First-principles data

We ran r2SCAN meta-GGA on a substitutional fluorine impurity (F_O) in amorphous InGaZnO<sub>4</sub> prepared by melt quenching at 270 K/ps (charge -1, as a fluoride ion, with two electrons trapped near it, with F bonded to Ga at 1.90 Å, In at 2.26 Å, In at 2.27 Å) (remark: a learned potential made the glass; in a larger cell the conduction band may take its electrons) and found that its highest harmonic LVM wavenumber of the defect in a rigid host is 460 cm-1 and its AIM charge q(F) of that atom is -0.82 e.